First-principles data

HfO2 (Pca21), Sr on Hf's site by DFT (r2SCAN) => (0/2−) defect level above the top of the valence band 0.35 eV
BaNb₈O₁₄ (Pbam), neutral Nb vacancy (V_Nb), site 8i at 0.12 0.58 0.23, Nb-rich by DFT (r2SCAN) => E_form 3.77 eV
(11-1)-oriented Cu₂ZnSnSeS₃ surface (P1), outermost layer Cu, subsurface SnS₂, from the bulk band edges by hybrid DFT (HSE06) => ionization potential 5.63 eV
Ba₃Y₂O₆ (I4/mmm), Mg substituting for Y (Mg_Y), in the growth that favours it most by r2SCAN with HSE06 band edges => ΔH_f (E_F = E_VBM + E_g/2) -0.14 eV
ordered SiSe₀.₅S₁.₅ (Cm), S vacancy (V_S), site 2a at 0.89 0 0.1 by r2SCAN+rVV10 with HSE06 band edges => acceptor ionization energy (0/−) 3.19 eV, (0/−) defect level below the bottom of the conduction band 0.30 eV
(10-12)-oriented LaInWO₆ surface (P-31c), outermost layer O, subsurface 2 O by DFT (r2SCAN) => γ_surf 0.80 J/m^2
(10-10)-oriented HfTe surface (P-6m2), outermost layer Hf, subsurface Te by DFT (r2SCAN) => E_vac − E_F 3.30 eV
(110)-oriented La₆Mg₂₃C surface (Fm-3m), outermost layer half a layer of Mg, subsurface La₂Mg₁₁C by DFT (r2SCAN) => E_vac − E_F 3.42 eV